Computed values

| crystal | space group | functional | E_f [eV/atom] |
|---|---|---|---|
| cubic Ba2LaBiO6 | Fm-3m | DFT-HSE06 | -2.43 |
| Nb2GaP | R-3m | DFT-r2SCAN | -0.50 |